Q: What does optB86b-vdW on r²SCAN geometries give for Cu migration by the vacancy mechanism in OsAl in Pm-3m (on Os's site, paired with a vacancy of Os) (remark: not checked against measurements)?
A: The solute–vacancy binding enthalpy at 0 K (positive when the pair is bound) is 0.24 eV.